ScAgAs₂ (#129) by PET-OMat-S (machine-learned potential) -> elastic constant C44 36.38 GPa, Poisson's ratio (Hill average) 0.302, longitudinal speed of sound in a polycrystal 4.541 km/s, transverse speed of sound in a polycrystal 2.418 km/s, elastic Debye temperature 301.7 K
CaMgSbI, free-standing 2D crystal by DFT-LDA -> ionization potential 5.39 eV